Computed values

[evGW0@r2SCAN] CuAl2AsSe2 [I-4m2]: calculated largest eigenvalue gap in the neighborhood of the Fermi level = 1.409 eV, calculated HOMO-LUMO energy gap ΔEHL = 1.409 eV